DFT results

| Formula | Case | Method | Remark | d(Ta–C) at the transition state for the bond being cleaved [Å] | net Bader charge on the adsorbate in the activated complex [e] | ZPVE correction to the forward barrier height [eV] |
|---|---|---|---|---|---|---|
| loss of CH₃ from adsorbed Ta(CH₃)₃Cl, giving Ta(CH₃)₂Cl* and CH₃*, on Al-terminated Al₃Ta(110) already carrying 2.9 C₂H₅ per nm² | slab cell with a surface area of 1.4 nm² | rev-vdW-DF2 | the saddle has no imaginary mode on a rigid slab | 3.76 | -1.58 | -0.04 |